amorphous InGaZnO4 of low density (5.24 g/cm³), O atom (neighbours Ga at 1.80 Å (which has 4 O), Zn at 1.92 Å (4 O), Zn at 1.92 Å (4 O)), defect-free, quenched sample 8, 1 eV broadening, energy scale calibrated to ZnO's measured peak by LAK with a full core hole on r2SCAN geometries (remark: not checked against measurements; a learned potential made the glass) => peak cross-section of the O K-edge absorption (1st of 4 peaks) 0.77 Mb, peak cross-section of the O K-edge absorption (2nd of 4 peaks) 0.93 Mb, peak cross-section of the O K-edge absorption (3rd of 4 peaks) 0.72 Mb, peak cross-section of the O K-edge absorption (4th of 4 peaks) 0.51 Mb
B1 MgO in which 2 Mg atoms are replaced by Al and 2 more by Li, in 16 formula units, lowest arrangement found, stress-free, space group P4/mmm, pseudocubic axes a ≤ b ≤ c by r2SCAN+rVV10 (remark: not checked against measurements) => lattice constant a 4.121 Å, lattice constant b 4.158 Å, lattice constant c 4.158 Å, volume per formula unit 17.81 Å³
Cl-for-Cu substitution at the (112)[1-10] symmetric tilt grain boundary in the θ phase CuAl2, one solute atom per 0.83 nm² by DFT-r2SCAN (remark: not checked against measurements; the solute relaxes over 1 Å off that site) => segregation energy from its most stable form, off the lattice sites beside an empty Cu site, in bulk CuAl2 (negative if bound) (most stable site) -1.48 eV
Ti2AlN (P63/mmc), interstitial C, most stable site, C takes a site of N and pushes that atom out, C next to 6 Ti, host N displaced off the lattice sites, C taken from CH4 with release of H2 by r2SCAN+rVV10 on rescaled r2SCAN geometries (remark: not checked against measurements; the lowest interstitial has a host atom off its site, which may take a high barrier to reach; in the undisturbed crystal it would dissolve less, bind to vacancies more strongly and perhaps move faster) => solution energy (without zero-point energy) 1.60 eV, solution energy (with zero-point energy from r2SCAN) 1.05 eV
initially clean GaAs(110) after adsorption of 22.2 F atoms per nm², 1.35 nm² cell by r2SCAN+rVV10 (remark: a rebuilt layer, which a real surface needn't reach) => mean Bader charge before the modification (surface Ga bonded to 5 F of the added atoms) 0.68 e, mean Bader charge after the modification (surface Ga bonded to 5 F of the added atoms) 2.01 e, mean length of the intact back bonds to As before the modification (surface Ga bonded to 5 F of the added atoms) 2.413 Å, mean length of the intact back bonds to As after the modification (surface Ga bonded to 5 F of the added atoms) 2.527 Å
monoclinic O2Zr, complex formed by a vacancy on the oxygen sublattice and a scandium-for-zirconium substitution, charge 0, spin 1/2, on the O site with 3 Zr at a mean 2.09 Å, about C1 symmetry, nucleus: Zr with 6 O at 2.04 to 2.26 Å, 3.45 Å from the atom with the most spin by r2SCAN on HSE06 geometries (remark: hardly checked against measurements for such a metal; the orbital term is left out, and may be large; the isotropic part lacks core polarization; in a test radical the isotropic part was over 25% off the all-electron value) => axial ⁹¹Zr hyperfine coupling b (A∥ = a + 2b) -10.9 MHz
O6Pb2TiZr (R3m), ruthenium-for-zirconium substitution, in the growth that favours it most, with chemical potentials relative to the elements of 0 eV for Ru and -7.58 eV for Zr by r2SCAN with HSE06 band edges (remark: not checked against measurements) => formation energy with Fermi level at valence band top (charge -2) 4.90 eV, formation energy with Fermi level at valence band top (charge -4) 12.62 eV, formation energy with Fermi level in mid gap 0.36 eV
hydroxylated α-cristobalite SiO2(101) with 4.9 single silanols per nm², reaction O-Ga(NMe2)2* + H → O-Ga(NMe2)* + HNMe2 (ligand's removal by a hydrogen atom; following O-H* + Ga(NMe2)3 → O-Ga(NMe2)2* + HNMe2; the grafted Ga is bonded to one O and one OH of the surface), 1.63 nm² cell by ωB97M-V//r2SCAN+rVV10 with a CCSD(T) cluster correction (remark: not checked against measurements; the saddle may be that of another motion) => activation barrier (from the adsorbed state) 0.13 eV, transition-state energy (relative to the separated reactants) 0.13 eV, reverse barrier (from the adsorbed products) 1.73 eV, overall barrier (largest rise from any state to a later one, desorption included) 0.99 eV
a-Si3N4 with 4.3 NH2/nm² and 4.3 NH/nm², etch step (*N)3SiF + HCl(g) → (*N)2SiClF + *NH (HCl breaking the Si-N back bond), at the Si that starts bonded to F at 1.60, N at 1.73, N at 1.76 and N at 1.78 Å, whose 1.73 Å bond breaks, 1.16 nm² cell by transition-state theory on rev-vdW-DF2//r2SCAN+rVV10 (remark: r2SCAN+rVV10 missed its lab check on barriers; a higher saddle may lie on the way; a lower path may exist; a proton is already shared or passed in the adsorbed state; its edge-sharing tetrahedra may be unusually reactive; one patch of a glass that a learned potential made; one site of one small amorphous model; the surface is metastable, as it has a lower form) => log10 of the rate constant of crossing the barrier in s⁻¹ (from the adsorbed state, 25 °C) -12.9, log10 of the rate constant of crossing the barrier in s⁻¹ (from the adsorbed state, 250 °C) -2.0, log10 of the rate constant of crossing the barrier in s⁻¹ (from the adsorbed state, 600 °C) 3.8
amorphous Ga-Zn-O with Ga:Zn = 1:1, O atom (bonded to 3 Ga; 3.90 Å from the defect) at interstitial H (charge +1; as a hydroxyl; nearest metals Ga at 2.4 Å, Zn at 2.4 Å, Ga at 2.7 Å, Ga at 2.7 Å and Zn at 2.9 Å) by DFT-r2SCAN (remark: not checked against measurements; a learned potential made the glass; includes a lasting rearrangement of the glass; without the cell's charged background, about 0.2 eV higher per unit of positive charge; with the core hole its sign may differ) => initial-state O 1s binding-energy shift (relative to its element's mean in the defect-free film) 0.66 eV, initial-state O 1s binding-energy shift (relative to the same atom without the defect) 0.75 eV
amorphous In-Ga-Zn oxide (In:Ga:Zn = 1:2:1), 18 In atoms, defect-free, quenched sample 6 by HSE06 on r2SCAN geometries (remark: such values missed their lab check, which had only other elements; a learned potential made the glass) => mean size of the quadrupole coupling C_Q of ¹¹⁵In (over all) 229 MHz, mean size of the quadrupole coupling C_Q of ¹¹⁵In (over the 8 bonded to 5 O) 233 MHz, mean size of the quadrupole coupling C_Q of ¹¹⁵In (over the 9 bonded to 6 O) 229 MHz
fluorinated monoclinic ZrO2(-111), with 18.0 F per nm², reaction ZrCl2* + F* + SiCl4(g) → ZrCl3* + SiFCl3(g) at a top Zr atom (originally bonded to 6 F; already out on the surface, 6.4 Å from its lattice site), in a rebuilt form of the surface, 1.33 nm² cell by HSE06-D3(BJ)//r2SCAN+rVV10 (remark: not checked against measurements; the surface has many rebuilt forms, and lower ones may exist; the surface is metastable, as it has a lower form) => reaction energy of the ligand's uptake -0.29 eV
interstitial O atom in the vicinity of the a-ZrO2/a-Al2O3 interface, 5.1 Å into the amorphous Al2O3 from interface 2, bonded to 2 O at charge +2, bonded to 3 Al at charge -2 by DFT-HSE06 (remark: one site in one model; the defect moves or rebonds away from this site; this method missed its lab check) => isotropic O-17 hyperfine coupling of the atom with the most spin (charge state -1) -48.3 MHz
bare Si(001) slab with 2×1 surface periodicity, reaction B(CH3)3(g) → B(CH3)2* + CH3* (dissociative adsorption; the two halves go to the two atoms of one dimer) at whichever two nearby dimer atoms give the lowest path (bare Si and bare Si), 2.36 nm² cell by transition-state theory on rev-vdW-DF2//r2SCAN+rVV10 (remark: r2SCAN+rVV10 missed its lab check on barriers) => log10 of the rate constant of crossing the barrier in s⁻¹ (from the adsorbed state, 800 °C) 10.9, log10 of the rate constant of crossing the barrier in s⁻¹ (from the adsorbed state, 1000 °C) 11.0
gaseous Nb(N(CH3)2)4(CH3O) by ωB97X-D3(BJ) => dipole moment 1.53 D
Si2Ti (Cmcm), self-supporting film (orientation (010), thickness 2.25 nm), 16 atomic layers, both faces Si-terminated and cut 1.99 Å above the next Ti layer, 300 K, current along [100], by projection on atomic spheres by DFT-r2SCAN => share of the ballistic conductance (layer 7 from the top, Ti) 10.0 %, share of the ballistic conductance (layer 8 from the top, Si) 0.9 %
MgZnO2 (Pmc21) with Mo on 3.12% of the Mg sites (6.6×10²⁰ cm⁻³), ordered alloy, periodic array of neutral dopants, at the undoped r2SCAN lattice, site symmetry 1, no spin-orbit coupling by DFT-r2SCAN (remark: not checked against measurements; another form is close in energy, and other methods may prefer it) => mean energy of the second-lowest majority-spin Mo d level in the conduction band (above the valence band edge) 3.91 eV, bottom of the second-lowest majority-spin Mo d level in the conduction band (above the valence band edge) 3.82 eV, top of the second-lowest majority-spin Mo d level in the conduction band (above the valence band edge) 4.00 eV, filling of the second-lowest majority-spin Mo d level in the conduction band 0.0 %, share on Mo of the second-lowest majority-spin Mo d level in the conduction band 60 %
AlN, complex formed by a scandium-for-aluminum substitution and a lithium-for-aluminum substitution, charge +1, spin 3/2, about Cs symmetry, nucleus: Al with 4 N at 1.85 to 1.91 Å, 1.91 Å from the atom with the most spin, mean of 2 alike by DFT-HSE06 (remark: the isotropic part lacks core polarization) => principal ²⁷Al hyperfine value (smallest in size) -7.93 MHz, principal ²⁷Al hyperfine value (middle in size) -9.14 MHz, principal ²⁷Al hyperfine value (largest in size) -9.33 MHz
reaction Ir(C2H4)2(acac)* → Ir(C2H4)2* + acac* on Ir(211) precovered with 7.7 NH per nm², 1.82 nm² cell, acac: acetylacetonate by rev-vdW-DF2 (remark: the barrier may be far too high, as the path may not begin at the reactant's lowest pose; DFT didn't follow the whole path) => Ir-O distance in the transition state (breaking bond) 2.28 Å, magnitude of the transition state's imaginary frequency (rigid slab) 75 cm-1, net Bader charge on the adsorbate in the transition state -0.27 e, zero-point correction to the forward barrier -0.04 eV
clean AlSb(110), reaction Si2H6(g) → SiH3* + SiH3* (dissociative adsorption; SiH3 goes to the Sb atom and SiH3 to the Al atom) at two bonded surface atoms (bare Al and bare Sb), 1.61 nm² cell by ωB97M-V//r2SCAN+rVV10 (remark: r2SCAN+rVV10 missed its lab check on barriers) => activation barrier (from the adsorbed state) 1.66 eV, transition-state energy (relative to the separated reactants) 0.90 eV, reverse barrier 1.87 eV, overall barrier (largest rise from any state to a later one) 1.66 eV
gas-phase reaction CuCp(NH3) → CuCp + NH3 by a collision-limit estimate on ωB97M-V//PBE0-D3(BJ) (remark: not checked against measurements) => log10 of an upper bound on the high-pressure rate constant in s⁻¹ (200 °C) 1.4, log10 of an upper bound on the high-pressure rate constant in s⁻¹ (300 °C) 4.1, log10 of an upper bound on the high-pressure rate constant in s⁻¹ (400 °C) 6.0
aqueous cleavage of the Ga-N bond of Ga(OH)2(H2O)-NHGa(OH)2(H2O) (a cluster model of GaN) by NH2OH (by its O), 3 further explicit waters, etchant at 1 mol/L, a path on which the metal first binds the new group by PBE0-D3(BJ)/SMD//B3LYP-D4 (remark: this method missed its lab check; includes the metal's uptake of water; the metal may hold too few waters; forms with a further bridge, which can be much lower, were left out) => Gibbs energy of the first transition state relative to the separated reactants (Ga-O forms, 25 °C) 20.6 kJ/mol
amorphous 3:1:1 indium-gallium-zinc oxide, In atom (bonded to 5 O; to 6 O without the defect; 3.31 Å from the defect) at an O vacancy holding two H (charge +2; as one H on metal and a hydroxyl; the missing O was bonded to 4 In; nearest metals In at 2.1 Å, In at 2.5 Å, In at 2.6 Å, In at 3.1 Å and In at 3.7 Å) by LAK on r2SCAN geometries (remark: such values missed their lab check, which had only other elements; a learned potential made the glass) => quadrupole coupling C_Q of ¹¹⁵In 207 MHz
reaction [Co(H2O)6]²⁺ + C7H5O2⁻ ⇌ [Co(C7H5O2)(H2O)5]⁺ + H2O in aqueous solution, ligand, in any protonation state: benzoate by r2SCAN-D4/SMD//B3LYP-D4 with no outer waters (remark: the same calculation in ωB97M-V/SMD missed its lab check; the method's mean absolute error on like measurements is 10.1 log units) => log10 of the binding constant at 25 °C 7.3
wurtzite GaN (P63mc), In on Ga's site next to Mn on Ga's site, charge +2, spin 1, about C1 symmetry, nucleus: Ga with 4 N at 1.92 to 2.03 Å, 3.19 Å from the atom with the most spin by DFT-HSE06 => quadrupole coupling eQVzz/h of ⁶⁹Ga 27.9 MHz, field-gradient asymmetry η 0.10, net spin on the atom (in its Voronoi cell) 0.008 electrons, net s spin on the atom (in its PAW sphere) 0.003 electrons, net p spin on the atom (in its PAW sphere) 0.006 electrons, net d spin on the atom (in its PAW sphere) -0.001 electrons
isolated Ta atom on suspended single-layer h-BN containing a V_B, strained 4% biaxially in tension by HSE06+rVV10 on r2SCAN+rVV10 geometries (remark: the same calculation in r2SCAN+rVV10 missed its lab check) => binding energy (at its deepest site, against the free atom, positive if bound) 12.34 eV, energy relative to the free atom (at the transition state for passing through) -12.18 eV, energy relative to an adatom on the pristine sheet (at its deepest site) -11.31 eV, energy relative to an adatom on the pristine sheet (at the transition state for passing through) -11.15 eV
a free-standing (111) film of 6 cation layers cut from polar orthorhombic (Pca21) HfO2, polar axis c, with 1 × (OH⁻ added on the positive face and H⁺ added on the negative face), doped with 1 Al for Hf and 1 interstitial H per 45 Å² cell, dopants in the outermost cation layer at the polarization's positive face by LDA on r2SCAN+rVV10 geometries (remark: the same calculation in r2SCAN+rVV10 missed its lab check) => segregation energy from the film's middle (negative if favorable) -1.411 eV per Al
bixbyite In2O3, osmium-for-indium substitution, charge +2, spin 3/2, on the In site with 6 O at a mean 2.18 Å, about S6 symmetry, nucleus: O with 4 In at 2.11 to 2.25 Å, 4.01 Å from the atom with the most spin, mean of 6 alike by DFT-HSE06 => principal ¹⁷O hyperfine value (smallest in size) -0.32 MHz, principal ¹⁷O hyperfine value (middle in size) -0.41 MHz, principal ¹⁷O hyperfine value (largest in size) -1.12 MHz, core-polarization part of the isotropic ¹⁷O hyperfine coupling 0.11 MHz
amorphous In-Zn-O with In:Zn = 2:1, O atom (bonded to 3 In and 2 Zn; to 2 In and 2 Zn without the defect; 3.89 Å from the defect) at an O vacancy (charge +2; the missing O was bonded to 4 In and 1 Zn; nearest metals In at 2.3 Å, In at 2.3 Å, Zn at 2.4 Å, In at 2.4 Å and In at 2.5 Å) by DFT-r2SCAN (remark: such values missed their lab check; a learned potential made the glass) => quadrupole coupling C_Q of ¹⁷O -1.15 MHz, field-gradient asymmetry η 0.65
rutile O2Ti (P42/mnm), vanadium-for-titanium substitution, net spin 0 μB at charge +1 and 1 μB at charge 0 by DD-r2SCAN (remark: depends on the cell's size) => mass-weighted displacement ΔQ between the charge states (+1/0) 3.27 amu^½ Å, largest displacement of an atom between the charge states (+1/0) 0.19 Å
gaseous B(OiPr)3, name: triisopropoxyborane by binary-encounter-Bethe (BEB) theory on G0W0 levels//ωB97X-D3(BJ) (remark: not checked against measurements) => electron-impact ionization rate coefficient (Maxwellian electrons, kT = 2 eV) 4.5e-16 m³/s, electron-impact ionization rate coefficient (Maxwellian electrons, kT = 3 eV) 4.6e-15 m³/s, electron-impact ionization rate coefficient (Maxwellian electrons, kT = 5 eV) 3.5e-14 m³/s, electron-impact ionization rate coefficient (Maxwellian electrons, kT = 10 eV) 2.1e-13 m³/s
gas-phase dissociation SnHEt3 → SnHEt2 + C2H5 by CCSD(T)//ωB97X-D3(BJ) (remark: not checked against measurements) => bond dissociation energy at 0 K 2.80 eV